First-principles data

HISS gives a sheet of Sb6SeTe8 in C2/m (1 layer) a calculated band gap of 1.13 eV. HSE06 predicts that Zn3HgSSe3 in Pm has a calculated band gap of 1.63 eV. r²SCAN+rVV10 predicts that a sheet of Pd2SeS3 in Pc, #7 (layer count 2) has a calculated band gap of 0.48 eV. HSE06 predicts that CaCuBi in Pnma has a calculated band gap of 0.00 eV.